Pt5Ga3 (Cmmm) by DFT-r2SCAN => formation enthalpy -0.59 eV per atom
lanthanum rhenium hydride (LaReH₉) (P-6m2, hexagonal) by DFT-r2SCAN => formation enthalpy -0.27 eV per atom
intermetallic NiRuIr (Imm2, orthorhombic) by DFT-r2SCAN => formation enthalpy -0.01 eV per atom
strontium gallium oxide (SrGa₂O₄) (Pnma, orthorhombic) by DFT-r2SCAN => formation enthalpy -2.36 eV per atom
spinel ZnGa₂O₄ (Fd-3m, cubic) by DFT-r2SCAN => formation enthalpy -2.01 eV per atom
tungsten cadmium arsenide (WCdAs₂) (P-6m2, hexagonal) by DFT-r2SCAN => formation enthalpy 0.05 eV per atom
Cs₂ZrSCl₄ (P4mm, tetragonal) by DFT-r2SCAN => formation enthalpy -2.20 eV per atom
silver subfluoride (Ag₂F) by r²SCAN+rVV10 => formation enthalpy -0.86 eV per atom; vs experimental value: formation enthalpy -211 kJ/mol (298.15 K)
cobalt aluminum boride (Co₂AlB₂) (Cmmm, orthorhombic) by DFT-PBEsol => formation enthalpy -0.40 eV per atom
zirconium rhodium phosphide (ZrRh₂P₂) (P-3m1, trigonal) by DFT-r2SCAN => formation enthalpy -1.14 eV per atom
Ba₄Cd₂SbAs₃ (Cm, monoclinic) by r²SCAN+rVV10 => formation enthalpy -1.13 eV per atom
Ga2GeP2 (Imm2) by DFT-r2SCAN => formation enthalpy -0.38 eV per atom